DFT results

compound; space group; system; method; result
trigonal Hf2ZrS3Se3; P31m, trigonal; two-dimensional structure, 1 monolayer; HSE06+D3; "calculated smallest direct gap 2.307 eV; hole mass (harmonic mean over directions) 0.219 m_e"
monoclinic ScSb5Se3Te6; Cm, monoclinic; two-dimensional structure, 2-layer; r²SCAN+D3(BJ); calculated smallest direct gap 0.737 eV